crystal	symmetry	system	functional	result
Pt3TeSe3S2	No. 8	ε_biax = -4.5% in the (010) plane, all other strains zero	HSE06	D(E) averaged from about 0.2 eV below to about 0.2 eV above EF 0.097 states/eV per atom
V4Mo3Ru	No. 123	-	PBEsol+SOC	D(E) averaged from about 0.2 eV below to about 0.2 eV above EF 0.636 states/eV per atom
WPt7	I4/mmm	-	r2SCAN	D(E) averaged from about 0.2 eV below to about 0.2 eV above EF 0.979 states/eV per atom
MoIrNi	P21/m	-	vdW-DF-C09	D(E) averaged from about 0.2 eV below to about 0.2 eV above EF 0.756 states/eV per atom
WCo4Cu	No. 216	-	LDA	D(E) averaged from about 0.2 eV below to about 0.2 eV above EF 1.011 states/eV per atom
Y4SnBiS2	No. 10	-	HSE03	D(E) averaged from about 0.2 eV below to about 0.2 eV above EF 0.329 states/eV per atom
MoW2Al6	No. 21	-	LDA	D(E) averaged from about 0.2 eV below to about 0.2 eV above EF 0.700 states/eV per atom
ZrTl2Ga	No. 139	-	SCAN	D(E) averaged from about 0.2 eV below to about 0.2 eV above EF 0.314 states/eV per atom; mean Fermi speed 7.488 10⁵ m/s
XA-type Fe2CoSi	-	-	optB88-vdW	D(E) averaged from about 0.2 eV below to about 0.2 eV above EF 0.392 states/eV per atom; mean Fermi speed 4.229 10⁵ m/s; electron spin polarization in an energy window around EF 51.16 %; max. atomic spin moment ms 2.634 μ_B
KU2Te6	No. 71	-	LDA	D(E) averaged from about 0.2 eV below to about 0.2 eV above EF 1.998 states/eV per atom; electron spin polarization in an energy window around EF 92.77 %; max. atomic spin moment ms 1.901 μ_B
MoWGe4	No. 65	at 8 GPa	PBEsol	D(E) averaged from about 0.2 eV below to about 0.2 eV above EF 0.237 states/eV per atom
C15 ScIr2	No. 227	in the unit cell of UIr2	r2SCAN	D(E) averaged from about 0.2 eV below to about 0.2 eV above EF 0.736 states/eV per atom; shear modulus (VRH average) 82.43 GPa; E_VRH 213.2 GPa; elastic stiffness coefficient c11 254.2 GPa; elastic stiffness coefficient c12 130.9 GPa; elastic stiffness coefficient c44 100.1 GPa
TiRuCoCu	No. 47	-	mBEEF	D(E) averaged from about 0.2 eV below to about 0.2 eV above EF 0.491 states/eV per atom; mean Fermi speed 4.343 10⁵ m/s; electron spin polarization in an energy window around EF -42.53 %; max. atomic spin moment ms 1.585 μ_B
Au4Sn	No. 87	-	HISS+SOC	D(E) averaged from about 0.2 eV below to about 0.2 eV above EF 0.222 states/eV per atom
Ni5Ag4	No. 139	in the unit cell of Pd5Ag4	PBEsol	D(E) averaged from about 0.2 eV below to about 0.2 eV above EF 1.400 states/eV per atom; electron spin polarization in an energy window around EF -72.47 %; max. atomic spin moment ms 0.563 μ_B
Ir5GaAl4	No. 123	+3% shear, axes [110] and [001]	PBEsol	D(E) averaged from about 0.2 eV below to about 0.2 eV above EF 0.304 states/eV per atom; E_strain 4.706 meV/atom; shear stress 3.755 GPa